Simulation summary

Formula	Case	Method	Remark	GS spin multiplicity
gaseous IrF2Cl⁻	anion of: chlorodifluoroiridium	ωB97M-V//ωB97X-D3(BJ)	a ground state's spin is unsure	2
gaseous Ru(allyl)(CO)⁺	cation of: (allyl)(carbonyl)ruthenium	ωB97M-V//ωB97X-D3(BJ)	-	1